Simulation summary

PBE0-D3(BJ)/SMD//B3LYP-D4 run on cleavage of the Si-N bond in Si(NH2)3-NH2 (Si3N4 cluster model) by aqueous F⁻ in the presence of NH4⁺, 3 further explicit waters, etchant at 1 mol/L, its parts already together, associative path (remark: this method missed its lab check; ωB97M-V's Si-N barriers are far below those from measured etch rates) finished: activation free energy at 25 °C (largest rise from the reactants or any earlier minimum) = 41.2 kJ mol⁻¹, log10 of the per-bond transition state theory rate in s⁻¹ at 25 °C with 1 M preformed etchant complex = 5.6
r2SCAN+rVV10 run on shorted parallel-plate capacitor made of (0001)-oriented WZ Al0.75Sc0.25N and (111)-oriented, silicon-terminated CoSi2 electrodes, 8 cation planes thick, ordered alloy with zigzag chains of the rarer cation, fluorite-type CoSi2 strained to fit the film, abrupt single-domain model (remark: the same calculation in HSE06 missed its lab check; an electrode reconstructed) finished: electron barrier Φe at the interface with negative bound polarization charge = 1.44 eV, electron barrier height for polarization directed toward the interface = 1.92 eV, hole barrier height for polarization directed away from the interface = 2.70 eV, depth of the valence-band maximum below the electrode Fermi level (P toward the interface) = 2.22 eV
r2SCAN+rVV10 run on amorphous WO3 surface bearing 4.1 OH groups per square nanometer, a model of the native oxide on W metal, reaction [C4H12NSi]H* + HfCl4 → [C4H12NSi]HfCl3* + HCl at a full inhibitor layer of bis(dimethylamino)dimethylsilane (bound by SiMe2(NMe2)2 + 2 H* → SiC4H13N* + C2H7N; 2.0 per nm²), 1.46 nm² cell (remark: not checked against measurements; from a constrained structure, not a true saddle; one patch of a glass that a learned potential made; other bonds change too; the products lie above the transition state; the reference layer relaxed to a lower form) finished: TS energy relative to separated reactants = -0.23 eV
PBE0-D3(BJ) run on gaseous Sn(nBu)Cl3 finished: electric dipole moment = 4.07 D, highest occupied molecular orbital (HOMO) energy = -8.62 eV, calculated frontier orbital energy gap = 6.69 eV, E_ZPE = 330.7 kJ mol⁻¹, standard-state entropy at 298 K = 474 J/(mol K), calculated harmonic wavenumber of the strongest IR absorption band = 379 cm⁻¹
rev-vdW-DF2//r2SCAN+rVV10 run on hydroxylated monoclinic HfO2 (-111) slab, 2.3 terminal OH and 2.3 bridging OH per nm², 3.1 OH per nm² replaced by F, removal of one surface atom as HfF4(g), 1.31 nm² cell (remark: not checked against measurements; an upper bound) finished: removal energy at the easiest site found, with any ligands taken from the surface = 6.04 eV
HSE06 on r2SCAN geometries run on a-InGaZnO4 (cooling rate 270 K/ps), Zn atom (bonded to 5 O; 3.59 Å from the defect) at an O vacancy (charge 0; the missing O was bonded to 1 Ga and 2 Zn; nearest metals Ga at 1.5 Å, Zn at 1.7 Å, Zn at 1.9 Å, Ga at 2.7 Å and Ga at 2.7 Å) (remark: such values missed their lab check; a learned potential made the glass; includes a lasting rearrangement of the glass) finished: ⁶⁷Zn C_Q = 19.1 MHz
r2SCAN meta-GGA run on O vacancy near the amorphous Al2O3/amorphous InGa3Zn2O8 interface, 4.2 Å into the amorphous Al2O3 from interface 1, at a site bonded to 4 Al (remark: one site in one model; one charge is only metastable; the same calculation in HSE06 missed its lab check) finished: thermodynamic transition level ε(+1/0) relative to the valence band maximum of amorphous InGa3Zn2O8 = 2.44 eV
r2SCAN+rVV10 run on Al-doped rutile TiO2 with 2 Al replacing Ti and 1 O vacancy per 8 formula units, lowest arrangement found, (110) film at +1% biaxial strain, space group Cm (remark: not checked against measurements) finished: normalized projection of the VBM onto O atoms = 0.98, Ti contribution to the conduction band minimum = 0.88, O contribution to the conduction band minimum = 0.09
RPBE on rescaled r2SCAN geometries run on Mo1 P1 [#187], unsupported 1.75-nm-thick nanosheet with (0001) faces, made, 11 atomic layers, both faces P-terminated finished: g(EF), electronic density of states per atom at the Fermi level = 0.539 states/(eV atom)
r2SCAN meta-GGA run on Σ3 (112)[1-10] symmetric tilt CSL boundary in CsCl-type RuAl with Ru substituted by W, one solute atom per 0.87 nm² (remark: not checked against measurements; the host has moments that may be an artifact) finished: ΔE_seg for the lowest-energy segregation site, bulk RuAl substitutional reference (negative = attractive) = -0.70 eV
rev-vdW-DF2 run on Ti(CH3CH(CH2)CH3)Cl3* → TiCl3* + CH3CH(CH2)CH3* on the Al-terminated γ-TiAl(110) surface (remark: this method puts whole depositions too far uphill) finished: reaction energy for separately adsorbed reactants and products = 0.35 eV
r2SCAN + Landauer transport run on the Σ99 (771)[1-10] symmetric tilt grain boundary in fcc Ag (remark: this method missed its lab check; a lower structure may exist; may depend on the cell's size; the boundary changed form in its last relaxation) finished: RA = 0.163 fΩ m², R̄ = 12.8 %, Landauer conductance per unit area = 0.7891 ×10¹⁵ S/m²
CCSD(T)//ωB97X-D3(BJ) run on gas-phase bond fission of RhCl2(OH) yielding RhCl(OH) + Cl (remark: not checked against measurements; some of this molecule's thresholds have a large triples correction; a ground state's spin is unsure) finished: bond strength (BDE, 0 K) = 2.40 eV
RPBE run on As1 Ga1 [#216], under a constant hydrostatic pressure of 8 GPa, in tension along [100], other stresses relaxed, stress and strain counted from the hydrostatic state finished: σ_true at 15% tensile strain = 13.8 GPa, σ_true at 17.5% tensile strain = 15.9 GPa, σ_true at 20% tensile strain = 17.7 GPa, σ_true at 22.5% tensile strain = 18.9 GPa, σ_true at 25% tensile strain = 19.8 GPa
a mean-field microkinetic model on optB88-vdW//rev-vdW-DF2 (worse than guessing on published processes) run on thermal-mode ALD of Mo3Si, step 1 MoOCl4, step 2 SiHCl3, step 3 H2, on the Si-terminated Mo3Si(110) growth surface, doses: 10 Pa for 2 s then 100 Pa for 10 s then 100 Pa for 10 s, with 5 s purges (remark: this model missed its lab check; some by-products' volatility is assumed; saturation is unsure, as dense layers rebuild the surface; etching, with solid SiO2 favoured; that may be false, as this functional puts deposition too far uphill; the amount may depend on the film's assumed reach; the cycles swing, perhaps falsely, and their mean is taken) finished: net per-cycle Mo growth at 200 °C = -0.16 atoms/nm², net per-cycle Si growth at 200 °C = -0.045 atoms/nm²
HSE06-D3(BJ)//r2SCAN+rVV10 run on 2×1-reconstructed clean Si(001), reaction NH3(g) → NH2* + H* (dissociative adsorption; NH2 goes to the Si atom and H to the Ge atom) at neighbouring atoms of two dimers in one row (bare Si and bare Ge), 2.36 nm² cell (remark: not checked against measurements; the adsorbed state is at another site) finished: precursor-state adsorption energy before reaction (negative = bound) = -1.68 eV
r2SCAN meta-GGA run on ferroelectric LiTaO3 [#161], sodium at the tantalum position (NaTa) (remark: this charge state isn't settled) finished: shortest Na–O separation, defect charge -2 = 2.16 Å, displacement of Na from the lattice site in charge state -2 = 0.13 Å, shortest Na–O separation, defect charge -4 = 2.17 Å, displacement of Na from the lattice site in charge state -4 = 0.13 Å
r2SCAN meta-GGA run on cubic Y2O3, aluminum–vacancy complex (AlY–VY), charge -3, C1 symmetry, local vibrational mode: the 2nd highest of 2 found about its light atoms, mostly of atoms other than the defect's Al (remark: its lab check passed, but had no case like this) finished: harmonic vibrational wavenumber = 701 cm⁻¹, harmonic wavenumber after ¹⁶O → ¹⁸O isotopic substitution of one oxygen atom 1.82 Å from the defect's aluminum = 680 cm⁻¹
transition-state theory on optB88-vdW//r2SCAN+rVV10 run on amorphous TiO2 film surface with an areal OH density of 4.1/nm², bis(cyclopentadienyl)dihydridomolybdenum adsorbed, 1.46 nm² cell, gas at 10 Pa (remark: not checked against measurements; one patch of a glass that a learned potential made) finished: log10(equilibrium coverage) of the molecularly adsorbed species at 250 °C, as a fraction of sites and with reactions neglected = -0.2
r2SCAN meta-GGA run on In-Ga-Zn oxide (amorphous, 5:1:3 metal atomic ratio), O atom (bonded to 1 In, 1 Ga and 2 Zn; 3.00 Å from the defect) at an O vacancy holding two H (charge +2; as one H on metal and a hydroxyl; the missing O was bonded to 2 In and 1 Zn; nearest metals In at 2.0 Å, In at 2.1 Å, Zn at 2.3 Å, In at 3.2 Å and Zn at 3.3 Å) (remark: such values missed their lab check; a learned potential made the glass) finished: ¹⁷O C_Q = -1.85 MHz, EFG tensor asymmetry = 0.50
ωB97M-V without VV10//ωB97X-D3(BJ) run on gaseous MoOF4, name: tetrafluorooxomolybdenum finished: μ = 0.24 D
RPBE//rev-vdW-DF2 run on SiHBr3_ad → SiBr3_ad + H_ad on TiSi2(021) (C49 phase, Si termination, axes b > c > a) finished: transition-state energy referenced to the vapour-phase reactant = 0.65 eV
r2SCAN+rVV10 run on lone potassium atom on a free-standing one-layer 1H-MoSe2 membrane with a small pore of two neighbouring missing Se columns (remark: this method missed its lab check) finished: E_bind at the most favourable binding site, free-atom reference, positive when bound = 3.08 eV, penetration transition-state energy vs. free atom = -1.29 eV, relative energy of the deepest site (zero: K atom in its bulk) = -2.15 eV, transition-state energy of through-layer migration, bulk potassium as reference = -0.37 eV, energy change from an adatom on the pristine sheet to the most stable site = -1.46 eV, energy relative to an adatom on the pristine sheet at the transition state for passing through = 0.32 eV
r2SCAN+rVV10 run on ZrCp(NMe2)3 adsorbed on Si(111), with one H on each top Si atom, coverage 0.87 per nm², intact finished: total Bader charge summed over the adsorbate atoms, net of nuclear charge = 0.00 e, E_vac(after adsorption) − E_vac(before adsorption) = -0.17 eV